Computed values

crystal; symmetry; functional; result
Nb3Ir4Ga; P4/mmm; r²SCAN; "electrons per atom (filled shells, Nb 4d) 4.1; band centre from the Fermi level (filled shells, Nb 4d) -2.75 eV; electrons per atom (filled shells, Ir 5d) 7.9; band centre from the Fermi level (filled shells, Ir 5d) -3.22 eV; electrons per atom (filled shells, Ga 4s) 1.0; band centre from the Fermi level (filled shells, Ga 4s) -8.14 eV"
RaAlSi4O3N5; Cmc2_1; r²SCAN; "electrons per atom (filled shells, Al 3p) 0.8; band centre from the valence band top (filled shells, Al 3p) -4.39 eV; electrons per atom (filled shells, Si 3p) 1.1; band centre from the valence band top (filled shells, Si 3p) -5.46 eV; electrons per atom (filled shells, O 2p) 5.2; band centre from the valence band top (filled shells, O 2p) -4.20 eV"
TiAu6Al2; Fmmm; r²SCAN; "electrons per atom (filled shells, Ti 3d) 2.9; band centre from the Fermi level (filled shells, Ti 3d) -2.42 eV; electrons per atom (filled shells, Au 5d) 9.6; band centre from the Fermi level (filled shells, Au 5d) -5.33 eV; electrons per atom (filled shells, Al 3p) 2.5; band centre from the Fermi level (filled shells, Al 3p) -4.62 eV"
La6RuRh; R-3; r²SCAN; "electrons per atom (filled shells, Rh 4d) 8.3; band centre from the Fermi level (filled shells, Rh 4d) -3.00 eV"
CaAu6In; Pm-3; r²SCAN; "electrons per atom (filled shells, Au 5d) 9.8; band centre from the Fermi level (filled shells, Au 5d) -4.42 eV; electrons per atom (filled shells, In 5s) 1.4; band centre from the Fermi level (filled shells, In 5s) -5.62 eV; electrons per atom (filled shells, In 5p) 2.3; band centre from the Fermi level (filled shells, In 5p) -4.16 eV"
Cs2CdV2O6Cl2; Cm; r²SCAN; "electrons per atom (filled shells, O 2p) 4.8; band centre from the valence band top (filled shells, O 2p) -2.21 eV; electrons per atom (filled shells, Cl 3p) 5.7; band centre from the valence band top (filled shells, Cl 3p) -0.82 eV"
Rb6OsF12; R-3; r²SCAN; "electrons per atom (filled shells, Rb 4p) 6.0; band centre from the valence band top (filled shells, Rb 4p) -7.35 eV; electrons per atom (filled shells, Os 5d) 4.9; band centre from the valence band top (filled shells, Os 5d) -4.46 eV; electrons per atom (filled shells, F 2p) 5.6; band centre from the valence band top (filled shells, F 2p) -2.10 eV"
Ca3Rh2Sb3; Cmcm; r²SCAN; "electrons per atom (filled shells, Rh 4d) 8.7; band centre from the Fermi level (filled shells, Rh 4d) -2.28 eV; electrons per atom (filled shells, Sb 5s) 1.7; band centre from the Fermi level (filled shells, Sb 5s) -9.77 eV; electrons per atom (filled shells, Sb 5p) 4.0; band centre from the Fermi level (filled shells, Sb 5p) -3.09 eV"
ZrTiCuZn; Pma2; r²SCAN; "electrons per atom (filled shells, Zr 4d) 3.4; band centre from the Fermi level (filled shells, Zr 4d) -1.78 eV; electrons per atom (filled shells, Ti 3d) 3.1; band centre from the Fermi level (filled shells, Ti 3d) -1.66 eV; electrons per atom (filled shells, Cu 3d) 9.6; band centre from the Fermi level (filled shells, Cu 3d) -3.52 eV"
OsBrCl4; P-1; r2SCAN+rVV10; "electrons per atom (filled shells, Os 5d) 5.9; band centre from the valence band top (filled shells, Os 5d) -3.72 eV; electrons per atom (filled shells, Br 4p) 5.1; band centre from the valence band top (filled shells, Br 4p) -2.22 eV; electrons per atom (filled shells, Cl 3p) 5.3; band centre from the valence band top (filled shells, Cl 3p) -2.63 eV"
CaLaPt4; F-43m; r²SCAN; "electrons per atom (filled shells, La 5d) 2.4; band centre from the Fermi level (filled shells, La 5d) -3.16 eV; electrons per atom (filled shells, La 4f) 0.2; band centre from the Fermi level (filled shells, La 4f) -2.52 eV; electrons per atom (filled shells, Pt 5d) 9.0; band centre from the Fermi level (filled shells, Pt 5d) -3.37 eV"
Rb2ZnGe2O6; C2221; r²SCAN; "electrons per atom (filled shells, Rb 4p) 6.0; band centre from the valence band top (filled shells, Rb 4p) -8.87 eV; electrons per atom (filled shells, Zn 3d) 9.9; band centre from the valence band top (filled shells, Zn 3d) -3.72 eV; electrons per atom (filled shells, Ge 4s) 0.5; band centre from the valence band top (filled shells, Ge 4s) -6.97 eV"
PdAg5Au6; C2/m; r²SCAN; "electrons per atom (filled shells, Pd 4d) 9.5; band centre from the Fermi level (filled shells, Pd 4d) -2.13 eV; electrons per atom (filled shells, Ag 4d) 9.9; band centre from the Fermi level (filled shells, Ag 4d) -4.63 eV; electrons per atom (filled shells, Au 5d) 9.8; band centre from the Fermi level (filled shells, Au 5d) -4.32 eV"
C7H7Cl2CuN7; P-1; r2SCAN+rVV10; "electrons per atom (filled shells, Cu 3d) 9.3; band centre from the valence band top (filled shells, Cu 3d) -2.34 eV; electrons per atom (filled shells, C 2p) 2.8; band centre from the valence band top (filled shells, C 2p) -5.54 eV; electrons per atom (filled shells, N 2p) 3.1; band centre from the valence band top (filled shells, N 2p) -5.73 eV"
Sc3Pd2; P4/mmm; r²SCAN; "electrons per atom (filled shells, Sc 3d) 1.8; band centre from the Fermi level (filled shells, Sc 3d) -1.84 eV; electrons per atom (filled shells, Pd 4d) 9.3; band centre from the Fermi level (filled shells, Pd 4d) -3.70 eV"
Cs2KMg2F7; I4/mmm; r²SCAN; "electrons per atom (filled shells, Cs 5p) 5.9; band centre from the valence band top (filled shells, Cs 5p) -4.82 eV; electrons per atom (filled shells, K 3p) 6.0; band centre from the valence band top (filled shells, K 3p) -9.37 eV; electrons per atom (filled shells, F 2p) 5.8; band centre from the valence band top (filled shells, F 2p) -1.08 eV"
SrAlTaO5; C2/c; r²SCAN; "electrons per atom (filled shells, Al 3p) 0.7; band centre from the valence band top (filled shells, Al 3p) -3.00 eV; electrons per atom (filled shells, Ta 5d) 2.3; band centre from the valence band top (filled shells, Ta 5d) -3.51 eV; electrons per atom (filled shells, O 2p) 5.1; band centre from the valence band top (filled shells, O 2p) -2.00 eV"
EuV2O6(IO3); Pbcm; r²SCAN; "electrons per atom (filled shells, I 5p) 2.2; band centre from the valence band top (filled shells, I 5p) -5.01 eV; electrons per atom (filled shells, O 2p) 4.8; band centre from the valence band top (filled shells, O 2p) -2.29 eV"
AgRuO4F; C2/m; r²SCAN; "electrons per atom (filled shells, Ag 4d) 9.5; band centre from the valence band top (filled shells, Ag 4d) -2.50 eV; electrons per atom (filled shells, Ru 4d) 5.1; band centre from the valence band top (filled shells, Ru 4d) -7.32 eV; electrons per atom (filled shells, O 2p) 4.6; band centre from the valence band top (filled shells, O 2p) -4.59 eV"
Sr6ScAl(BO3)6; R-3; r²SCAN; "electrons per atom (filled shells, O 2p) 5.1; band centre from the valence band top (filled shells, O 2p) -2.35 eV"
ScNiGa3; Pnma; r²SCAN; "electrons per atom (filled shells, Ga 4p) 2.3; band centre from the Fermi level (filled shells, Ga 4p) -3.63 eV"
Cr5Te4Se4; C2/m; r²SCAN; "electrons per atom (filled shells, Se 4p) 4.6; band centre from the Fermi level (filled shells, Se 4p) -2.83 eV"
MnRhBi3; Cmmm; r2SCAN+rVV10; "electrons per atom (filled shells, Bi 6p) 3.2; band centre from the Fermi level (filled shells, Bi 6p) -3.03 eV"
Rb2UPuSe6; Fm-3m; r2SCAN+rVV10; "electrons per atom (filled shells, Rb 4p) 6.0; band centre from the Fermi level (filled shells, Rb 4p) -10.81 eV; electrons per atom (filled shells, U 6d) 2.9; electrons per atom (filled shells, U 5f) 2.9; band centre from the Fermi level (filled shells, U 5f) -1.64 eV; electrons per atom (filled shells, Pu 6d) 2.5"